non-crystalline SiO<sub>2</sub> carrying 4.1 OH per nm² of surface, C atom (in a molecule with no bond to the surface; bonded to H, 2 C and Ru; one of 10 alike) of intact adsorbed RuCp2, at a coverage of 0.69/nm² | r2SCAN+rVV10 (remark: one small patch, and a learned potential made the glass; the surface is metastable, as it has a lower form) | bond length C-H: 1.08 Å | bond length C-C: 1.43 Å | bond length C-Ru: 2.18 Å | height above the adsorbate-free surface's top heavy atom: 3.3 Å
F-terminated amorphous Al<sub>2</sub>O<sub>3</sub> (7.2 F nm⁻²), C atom (bonded to 3 H and O) of intact adsorbed MeOH, at a coverage of 0.90/nm² | r2SCAN+rVV10 (remark: one small patch, and a learned potential made the glass; the surface is metastable, as it has a lower form) | bond length C-H: 1.09 Å | bond length C-O: 1.46 Å | height above the adsorbate-free surface's top heavy atom: 0.8 Å
O(2×2)/Ru(0001) surface with hcp-site O at 1/4 ML coverage, C atom (in CH3O3S; bonded to 3 H and S) of reacted MeSO3H (split into CH3O3S (on Ru) and H (on O)), at a coverage of 0.99/nm² | r2SCAN+rVV10 (remark: other products may be lower) | bond length C-H: 1.09 Å | bond length C-S: 1.76 Å | height above the adsorbate-free surface's top heavy atom: 3.2 Å
clean (-111)-oriented monoclinic HfO<sub>2</sub> surface, C atom (bonded to 2 H, C and Al; C-C 1.54 Å, C-Al 1.98 Å) of intact adsorbed AlEt3, at a coverage of 0.76/nm² | r2SCAN+rVV10 | bond length C-H: 1.10 Å | height above the adsorbate-free surface's top heavy atom: 2.9 Å